Simulation summary

Q: What does r2SCAN with a full core hole give for an O atom (neighbours Zn at 1.94 Å (which has 4 O), Zn at 2.05 Å (4 O), In at 2.11 Å (4 O), In at 2.41 Å (6 O)) in amorphous InGaZnO4 of low density (5.24 g/cm³) (defect-free, quenched sample 4, 1 eV broadening, energy scale calibrated to ZnO's measured peak) (remark: such values missed their lab check; a learned potential made the glass)?
A: The onset of the O K-edge absorption (where the cross-section reaches 0.25 Mb) is 531.70 eV, the centroid of the O K-edge absorption (over 528 to 548 eV) is 538.11 eV, the peak energy of the O K-edge absorption (1st of 3 peaks) is 534.1 eV, the peak energy of the O K-edge absorption (2nd of 3 peaks) is 536.0 eV and the peak energy of the O K-edge absorption (3rd of 3 peaks) is 543.3 eV.